Computed values

defect chalcopyrite HgAl₂Se₄ | DFT (PBEsol) (remark: without LO-TO splitting) | highest optical phonon frequency at Γ 372 cm⁻¹
GaSbBP₃ [P3m1, no. 156] | DFT (PBEsol) (remark: without LO-TO splitting) | highest optical phonon frequency at Γ 654 cm⁻¹